Calculated properties

Within MS-PBEl, Al7Ir2Ca (I4/mmm, no. 139) is found to have an electronic DOS in a window of about ±0.2 eV centered on the Fermi energy of 0.483 states/eV per atom.
Within AM05, Co3Ge2S2 (R-3m, no. 166) (under +4.5% shear between [0001] and [1-100]) is found to have an electronic DOS in a window of about ±0.2 eV centered on the Fermi energy of 0.692 states/eV per atom and a largest local magnetic moment (spin contribution) of 0.004 Bohr magnetons.
Within HSE06, BiAuEu (P63/mmc, no. 194) is found to have an electronic DOS in a window of about ±0.2 eV centered on the Fermi energy of 0.054 states/eV per atom, a degree of spin polarisation around EF of 68.58 % and a largest local magnetic moment (spin contribution) of 6.721 Bohr magnetons.
PbGa4Zn3Sr2 (P-4m2, no. 115) (-0.8% strain applied along the [110] axis) was studied in mBEEF, where its electronic DOS in a window of about ±0.2 eV centered on the Fermi energy equals 0.327 states/eV per atom.
Hf2CAs (P63/mmc, no. 194) was studied in PBEsol, where its electronic DOS in a window of about ±0.2 eV centered on the Fermi energy equals 0.565 states/eV per atom.
Rb4PtAs2 (R-3m) (at 1.5 GPa) was studied in vdW-DF3-opt2, where its electronic DOS in a window of about ±0.2 eV centered on the Fermi energy equals 0.887 states/eV per atom.
Within HSE06, Ag3Ti5 (P4/mmm, no. 123) is found to have an electronic DOS in a window of about ±0.2 eV centered on the Fermi energy of 0.446 states/eV per atom and a degree of spin polarisation around EF of -12.77 %.
Within HSEsol, PbHfMg2 (P4/mmm, no. 123) is found to have an electronic DOS in a window of about ±0.2 eV centered on the Fermi energy of 0.340 states/eV per atom and an average Fermi velocity of 7.384 10⁵ m/s.